Al$_{2}$B$_{4}$N$_{5}$As (R3), Cd$_{\mathrm{Al}}$ center (site 2 of 2), 1/8 substitution / PBEsol+D3(BJ) (remark: doubtful: it includes the strain energy of another functional's geometry) / substitution energy 5.49 eV
L12 Fe3Ga (Pm-3m), Co substituting for Ga, 1 in 8 / MACE-MPA-0 (machine-learned potential) / substitution energy 0.79 eV
4H-SiC, As$_{\mathrm{C}}$ center (site 2 of 2), 1/36 substitution / MS1 (remark: doubtful: it includes the strain energy of another functional's geometry) / substitution energy 4.49 eV
VIr$_{8}$Ni$_{2}$ (P$\bar{1}$), Cu$_{\mathrm{Ir}}$ center (site 4 of 4), 1/24 substitution / PET-MAD-S 1.6 (machine-learned potential) / substitution energy 0.44 eV
TaCoNiSi3 (R3m), In substituting for Si (next to 3 Co and 1 Ni), 1 in 12 / vdW-DF-cx (remark: doubtful: it includes the strain energy of another functional's geometry) / substitution energy 2.18 eV
Zr$_{3}$S$_{5}$Se (P1), I$_{\mathrm{Se}}$ center, 1/4 substitution / r2SCAN+D3(BJ) (remark: doubtful) / substitution energy 0.25 eV
ordered Bi$_{2}$S$_{0.5}$Te$_{2.5}$ (P1), As$_{\mathrm{Te}}$ center (site 5 of 5), 1/15 substitution / PET-OMat-S+D3(BJ) (machine-learned potential) / substitution energy 0.73 eV
ordered Sn$_{0.375}$Ge$_{0.375}$Si$_{0.25}$ (Pm), Sb$_{\mathrm{Sn}}$ center (next to 1 Ge, 1 Si and 2 Sn), 1/12 substitution / r2SCAN+SOC (remark: doubtful: it includes the strain energy of another functional's geometry) / substitution energy 0.22 eV